{"compound": "bare W(110) surface", "system": "reaction Zr(NMe2)4 → Zr(NMe2)3* + NMe2* (Zr(NMe2)4 = tetrakis(dimethylamido)zirconium) at a full inhibitor layer of butanethiol (bound by BuSH → C4H9S* + ½ H2; 6.1 per nm²), 1.48 nm² supercell", "method": "r²SCAN+rVV10", "remark": "not checked against measurements; a surface atom is drawn up, over an unknown barrier; from a constrained structure, not a true saddle", "energy of the transition state with respect to the separated reactants [eV]": 8.02, "reaction barrier from the adsorbed state [eV]": 8.49, "ΔETS, inhibited minus uninhibited surface, each at its best site [eV]": 11.73}
{"compound": "bare Cu(111) surface", "system": "(tert-butylimido)tris(dimethylamido)tantalum adsorbed on a full inhibitor layer of aniline (bound by aniline → C6H6N* + ½ H2; 5.4 per nm²), less one molecule per cell,, surface cell area 1.48 nm², p = 10 Pa", "method": "transition-state theory on optB88-vdW//r²SCAN+rVV10", "remark": "not checked against measurements; with estimated vibrations", "log10 of the equilibrium site occupancy (fraction of sites) by the intact molecule at 250 °C, neglecting reactions": -7.9}
{"compound": "bare Mo(110) surface", "system": "reaction [C4H9S]* + MoO2Br2 → Br* + [C4H9S]MoO2Br* at a full inhibitor layer of butanethiol (bound by BuSH → C4H9S* + ½ H2; 5.9 per nm²), surface cell area 1.54 nm², p = 10 Pa", "method": "transition-state theory on optB88-vdW//r²SCAN+rVV10", "remark": "not checked against measurements; from a constrained structure, not a true saddle; other bonds change too; the adsorbed precursor is ionized, so this holds only at about one per cell; the top may be a constrained point on the way into the layer; with estimated vibrations", "base-10 logarithm of the per-site net rate in s⁻¹ at 250 °C, assuming no competing reactions": -14.5, "base-10 logarithm of the per-site net rate in s⁻¹ at 400 °C, assuming no competing reactions": -11.5, "base-10 logarithm of the per-site net rate in s⁻¹ at 550 °C, assuming no competing reactions": -9.5}
{"compound": "bare Rh(111)", "system": "reaction MoCl5 → MoCl4* + Cl* at a full inhibitor layer of butanethiol (bound by BuSH → C4H9S* + ½ H2; 7.0 per nm²), less one molecule per cell,, 0.99 nm² cell, gas at 10 Pa", "method": "transition-state theory on r²SCAN+rVV10", "remark": "not checked against measurements; an inhibitor lifts off the surface, over an unknown barrier; each molecule is taken to wait as the bound ion; from a constrained structure, not a true saddle; includes a rearrangement of the surface; r2SCAN+rVV10's magnetism here may be an artefact; the adsorbed precursor is ionized, so this holds only at about one per cell; the inhibitors move aside, over an unknown barrier; the reference layer relaxed to a lower form; the top may be a constrained point on the way into the layer; with estimated vibrations", "Arrhenius activation energy at 400 °C, relative to the adsorbed state [eV]": 3.11, "log10 of the first-order pre-exponential factor for reaction of the adsorbed species in s⁻¹ at 400 °C": 12.2, "log10 of the rate constant from the adsorbed state in s⁻¹ at 400 °C": -11.1}
{"compound": "bare NiSi(010), in the setting Pnma, whose b is the shortest axis", "system": "reaction Hf(NEtMe)4 → Hf(NEtMe)3* + NEtMe* (with further changes of bonds; Hf(NEtMe)4 = tetrakis(ethylmethylamido)hafnium), 2.26 nm² cell, gas at 10 Pa", "method": "transition-state theory on r²SCAN+rVV10", "remark": "this method missed its lab check on sticking probabilities; other bonds change too; the product can fall back, so it assumes a further step that takes 1 s; the saddle may be that of another motion; the slab has a lower form; with estimated vibrations", "base-10 logarithm of the per-site net rate in s⁻¹ at 150 °C, assuming no competing reactions": -10.4, "base-10 logarithm of the per-site net rate in s⁻¹ at 250 °C, assuming no competing reactions": -8.3, "base-10 logarithm of the per-site net rate in s⁻¹ at 350 °C, assuming no competing reactions": -6.8, "base-10 logarithm of the per-site net rate in s⁻¹ at 450 °C, assuming no competing reactions": -6.0}
{"compound": "non-crystalline RuO2 skin on Ru(0001) carrying 3.8 OH groups per nm² (native oxide of ruthenium, modelled)", "system": "MoCl5 adsorbed on a full inhibitor layer of butanethiol (bound by BuSH + OH* → C4H9S* + H2O; 3.8 per nm²), 1.57 nm² supercell", "method": "rev-vdW-DF2//r²SCAN+rVV10", "remark": "not checked against measurements; its electronic state is in doubt; one patch of a glass that a learned potential made; the adsorbed precursor is ionized, so this holds only at about one per cell", "molecular E_ads, negative for exothermic adsorption [eV]": -1.09}
{"compound": "wurtzite CoO(0001) with 5.7 bridging OH per nm² (a model of cobalt's native oxide)", "system": "reaction O-H* + Ru(tmm)(CO)3 → O-Ru(CO)3(tmm·H)* (Ru(tmm)(CO)3 = tricarbonyl(trimethylenemethane)ruthenium) at a full inhibitor layer of butylphosphonic acid (bound by BuPO3H2 → PC4H10O3* + H*; 2.8 per nm²), less one molecule per cell,, 1.40 nm² cell, gas at 10 Pa", "method": "transition-state theory on optB88-vdW//r²SCAN+rVV10", "remark": "not checked against measurements; the product can fall back, so it assumes a further step that takes 1 s; the reference layer relaxed to a lower form; this method nearly closes the oxide's gap; with estimated vibrations", "base-10 logarithm of the per-site net rate in s⁻¹ at 150 °C, assuming no competing reactions": -4.7, "base-10 logarithm of the per-site net rate in s⁻¹ at 250 °C, assuming no competing reactions": -6.2, "base-10 logarithm of the per-site net rate in s⁻¹ at 350 °C, assuming no competing reactions": -7.4}
{"compound": "amorphous InGaZnO4 with 6.9 OH per nm²", "system": "reaction O-H* + Ru(tmm)(CO)3 → O-Ru(CO)3(tmm·H)* (Ru(tmm)(CO)3 = tricarbonyl(trimethylenemethane)ruthenium) at a full inhibitor layer of aniline (bound by aniline + OH* → C6H6N* + H2O; 4.3 per nm²), less one molecule per cell,, 1.16 nm² cell, gas at 10 Pa", "method": "transition-state theory on r²SCAN+rVV10", "remark": "not checked against measurements; one patch of a glass that a learned potential made; the slab has a lower form; with estimated vibrations", "Arrhenius activation energy at 250 °C, relative to the adsorbed state [eV]": 2.06, "log10 of the first-order pre-exponential factor for reaction of the adsorbed species in s⁻¹ at 250 °C": 12.9, "log10 of the rate constant from the adsorbed state in s⁻¹ at 250 °C": -7.0, "log10 of the site-normalized forward reaction rate in s⁻¹ at 250 °C, treating the reaction as irreversible": -14.7}